Simulation summary

LuZr4TiGe4 [P4/m]
functional: HISS+SOC
computed energy band gap: 0.0 eV

Au$_{4}$K$_{2}$AsP [No. 5], C2 configuration
functional: PBEsol
ΔH$_{f}$: -0.3 eV per atom